DFT results

| Crystal | Case | Method | Remark | Result |
|---|---|---|---|---|
| TiO₂:Ge (rutile, 5 Ge_Ti in 8 f.u.) | one quasi-random cell, stress-free, space group Immm, the ideal rutile cell's axes a ≤ b | r²SCAN+rVV10 | not checked against measurements | unit-cell dimension a 4.475 Å; cell parameter along the b axis 4.475 Å; lattice parameter c 2.909 Å; cell volume per formula unit 29.13 Å3; maximum absolute deviation of the lattice angles α, β, γ from 90° 0.1 degrees |
| zinc blende GaN co-doped with 4.17% Zn and 4.17% Si on the cation sites | stress-free, one quasi-random Ga44Zn2Si2N48 cell | DFT-PBEsol | not checked against measurements | a-axis length 4.487 Å |
| polar orthorhombic (Pca21) ZrO2 with Sr on 3.12% of the cation sites and Mo on 3.12% of the cation sites | stress-free, one quasi-random Zr30SrMoO64 cell | DFT-PBEsol | not checked against measurements | a-axis length 5.270 Å; unit-cell edge b 5.064 Å; lattice constant c 5.087 Å |
| layered hexagonal (held flat) AlN with Yb on 4.17% of the cation sites | stress-free, one quasi-random Al46Yb2N48 cell | DFT-r2SCAN | not checked against measurements | a-axis length 3.320 Å; lattice constant c 4.186 Å |
| layered hexagonal (held flat) GaN with Zn on 33.3% of the cation sites and Ta on 16.7% of the cation sites | stress-free, one quasi-random Ga24Zn16Ta8N48 cell | DFT-PBEsol | not checked against measurements | a-axis length 3.379 Å; lattice constant c 4.694 Å |
| zinc blende Al0.67Sc0.33N with Y on 2.08% of the cation sites | stress-free, one quasi-random Al31Sc16YN48 cell | r²SCAN+rVV10 | not checked against measurements | a-axis length 4.549 Å |
| h-BN-like AlN with 16.7% La substitution on the cation sublattice, layers constrained to be planar | clamped to the wurtzite phase's (0001) plane at -2% biaxial strain, one quasi-random Al40La8N48 cell | DFT (LDA) | not checked against measurements | a-axis length 3.160 Å; lattice constant c 5.432 Å |
| polar Pca2₁ phase of HfO₂ with 12.5 cat.% La and compensating vacancies on 3.12% of O sites | (001) film at -2% biaxial strain, one quasi-random Hf28La4O62 cell | r²SCAN+rVV10 | not checked against measurements; the polar phase is strongly distorted | a-axis length 5.163 Å; unit-cell edge b 4.992 Å; lattice constant c 5.221 Å |
| SrSnO₃ with the perovskite structure | (001) film at -2% biaxial strain, space group P21/m, pseudocubic axes a ≤ b | DFT (LDA) | not checked against measurements | unit-cell dimension a 3.926 Å; cell parameter along the b axis 3.926 Å; lattice parameter c 4.079 Å; cell volume per formula unit 62.86 Å3; average bond angle at the anions bridging octahedra 155.4 degrees; maximum absolute deviation of the lattice angles α, β, γ from 90° 0.1 degrees |
| perovskite BaZrO3 | stress-free, space group I4/mcm, pseudocubic axes a ≤ b ≤ c | r²SCAN+rVV10 | its symmetry isn't settled | unit-cell dimension a 4.192 Å; cell parameter along the b axis 4.192 Å; lattice parameter c 4.197 Å; cell volume per formula unit 73.77 Å3 |
| h-BN-like GaN with 16.7% Lu substitution on the cation sublattice, layers constrained to be planar | clamped to the wurtzite phase's (0001) plane at -2% biaxial strain, one quasi-random Ga40Lu8N48 cell | DFT-r2SCAN | not checked against measurements | a-axis length 3.207 Å; lattice constant c 5.712 Å |
| layered hexagonal GaN (layers constrained to be planar) doped with 18.8% Zn on the cation sublattice and charge-compensated by 6.25% vacancies on the N sublattice | stress-free, one quasi-random Ga39Zn9N45 cell | r²SCAN+rVV10 | not checked against measurements | a-axis length 3.351 Å; lattice constant c 4.598 Å |
| h-BN-like GaN with 25% Sc substitution on the cation sublattice, layers constrained to be planar | clamped to the wurtzite phase's (0001) plane at -1% biaxial strain, one quasi-random Ga36Sc12N48 cell | DFT (LDA) | not checked against measurements | a-axis length 3.206 Å; lattice constant c 4.922 Å |
| polar Pca2₁ phase of HfO₂ with 3.12 cat.% Sr and compensating vacancies on 1.56% of O sites | (111) film at 0% biaxial strain, one quasi-random Hf31SrO63 cell | r²SCAN+rVV10 | not checked against measurements | a-axis length 5.243 Å; unit-cell edge b 5.024 Å; lattice constant c 5.066 Å |
| (La, Al) co-substituted perovskite SrTiO₃ (1 La on Sr sites and 1 Al on Ti sites per 4 formula units) | lowest arrangement found, (001) film at 0% biaxial strain, space group P1, pseudocubic axes a ≤ b | DFT-PBEsol | not checked against measurements; for one orientation of the dopants | unit-cell dimension a 3.860 Å; cell parameter along the b axis 3.860 Å; lattice parameter c 3.875 Å; cell volume per formula unit 57.73 Å3; average bond angle at the anions bridging octahedra 169.4 degrees; maximum absolute deviation of the lattice angles α, β, γ from 90° 0.2 degrees |
| wurtzite AlN with Zn on 16.7% of the cation sites and Hf on 16.7% of the cation sites | (0001) film at +3% biaxial strain, one quasi-random Al32Zn8Hf8N48 cell | DFT (LDA) | not checked against measurements | a-axis length 3.288 Å; lattice constant c 4.838 Å |